{"formula": "a-InGaZnO4 model prepared by cooling at 3 K/ps", "case": "O atom (of a hydroxyl; neighbours In at 2.18 Å (which has 5 O), In at 2.26 Å (4 O); H at 0.975 Å; 0.98 Å from the defect) at interstitial H (charge -1; as a hydroxyl; nearest metals Ga at 2.4 Å, In at 2.5 Å, Zn at 2.6 Å, In at 2.6 Å and Ga at 3.5 Å)", "xc": "LAK on r2SCAN geometries", "remark": "such values missed their lab check; a learned potential made the glass; metals trap two of the electrons, and in HSE06 such forms are almost never as stable as charge +1; includes a lasting rearrangement of the glass", "oxygen-17 quadrupolar coupling C_Q [MHz]": -6.04, "EFG asymmetry parameter η": 0.66}